DFT results

When the (11-1) face of ZrHfO4 in Pc is calculated with r2SCAN meta-GGA, the γ_surf is 1.41 J/m². We ran r2SCAN meta-GGA on the (1-21) face of Pd13Si2 in P-1 and found that its γ_surf is 1.50 J/m².